Simulation summary

Q: What does r2SCAN+U+rVV10 give for LiWCl6 [P1, No. 1]?
A: The hole mass within layers is 11 m_e, the hole density of states mass is 5.6 m_e, the effective density of valence states at 300 K is 3.3e+20 per cm³, the distance to the next valence band of its spin is 0.02 eV and the distance to the valence top of the other spin is 0.12 eV.

Q: What does r2SCAN+U+rVV10 give for Sn2WF8 [C2/m, No. 12]?
A: The hole mass within layers is 5.2 m_e, the hole density of states mass is 4.0 m_e, the effective density of valence states at 300 K is 2e+20 per cm³, the distance to the next valence band of its spin is 0.07 eV and the distance to the valence top of the other spin is 0.75 eV.